CaRuO4 (space group Pbcn) by r2SCAN shifted to the HSE06 gap -> long-wavelength refractive index 2.39, ε∞ 5.71, index of refraction at 589 nm 2.85, zero-frequency electronic birefringence Δn(0) 0.123, refractive-index anisotropy at 589 nm 0.373, E_onset (direct absorption, α = 1/μm) 2.16 eV
Sr4RhPd intermetallic (space group C2/c, monoclinic) by r²SCAN -> partial DOS of Sr 4d states at EF per eV and Sr atom 0.50, partial DOS of Rh 4d states at EF per eV and Rh atom 0.24, partial DOS of Pd 4d states at EF per eV and Pd atom 0.089
SnP2O6 (space group Cc, monoclinic) by r²SCAN -> hole effective mass along the b axis 1.7 m_0, hole effective mass at 3° from the c axis 2.2 m_0, mh* (3° from a*) 23 m_0
LaYPd (space group P21/c) by r²SCAN -> 4d orbital population per Pd atom (occupied states) 9.2, normalized first moment of the occupied Pd 4d projected density of states about EF -3.59 eV
Ca2Pd3Bi intermetallic (space group R-3m, rhombohedral) by r²SCAN -> B0 84 GPa
C2H6ClN5 (space group P212121, orthorhombic) by r2SCAN+rVV10 shifted to the HSE06 gap -> refractive index for 589 nm light polarised parallel to the a-axis 1.75, RI at 589 nm (along b) 1.89, refractive index n in the crystallographic c direction at λ = 589 nm 1.63
Fe2Zn intermetallic (space group Cmcm, orthorhombic) by r²SCAN -> plasma frequency 5.97 eV, Fermi velocity vF (rms) 6.37 ×10⁵ m/s, ρ0λ product 10.3 ×10⁻¹⁶ Ω m², min. plasma freq. 5.64 eV, Drude plasma energy (maximum over directions) 6.33 eV, ρ × λ (best axis) 8.12 ×10⁻¹⁶ Ω m²
NiGa2GeO6 (space group C2/c) by HSE06 -> largest sphere-integrated Ni moment magnitude 1.71 μB
La4Au3In intermetallic (space group Pmm2, orthorhombic) by r²SCAN -> E_f -0.79 eV/atom
strontium zinc sulfide Sr2ZnS3 (space group Pnma, orthorhombic) by HSE06 -> theoretical direct gap Eg^dir 3.37 eV, theoretical energy gap including spin-orbit interaction 3.35 eV
calcium magnesium copper antimonide Ca3Mg2Cu2Sb4 (space group P-3m1, trigonal) by r2SCAN+rVV10 -> E(VB) − E(VB−1) 0.00 eV
sodium lead nickel fluoride Na2PbNiF6 (space group C2/m, monoclinic) by r2SCAN+U -> conduction-band density-of-states effective mass 3.3 m_0, effective density of states in the conduction band at 300 K 1.5e+20 cm⁻³, CB1–CB2 separation within the CBM spin channel 0.19 eV, hole effective mass 3.3 m_0, hole DOS effective mass 5.3 m_0, valence band effective density of states Nv at 300 K 3.1e+20 cm⁻³
gold indium aluminum telluride Au2InAlTe4 (space group I-4, tetragonal) by r2SCAN+rVV10 -> electric field gradient Vzz at In -1.41 ×10²¹ V/m², asymmetry parameter of the electric field gradient at In 0.00, absolute value of the nuclear quadrupole coupling constant of indium 26.4 MHz, highest-frequency In NQR line 4.40 MHz, electric field gradient Vzz at Al 0.019 ×10²¹ V/m², asymmetry parameter of the electric field gradient at Al 0.00
TiOF (space group P2/m) by r2SCAN+U -> 3d orbital population per Ti atom (occupied states) 2.1, Ti 3d-band center vs. VBM (occupied states) -3.94 eV, 2p orbital population per O atom (occupied states) 5.0, O 2p-band center vs. VBM (occupied states) -5.23 eV, 2p orbital population per F atom (occupied states) 5.6, F 2p-band center vs. VBM (occupied states) -6.72 eV
AgAsOS (space group P21, monoclinic) by r²SCAN -> stiffness coefficient c46 4.7 GPa
Pb6LaO7Cl (space group C2/m) by r2SCAN+rVV10 -> hole effective mass along the b axis 1.4 m_0, mh at 8° to [100] 6.0 m_0, mh* (8° from c*) 11 m_0